When NaInSnTe4 [I-4] is calculated with DFT-HSE06, the calculated minimum direct band gap is 2.22 eV.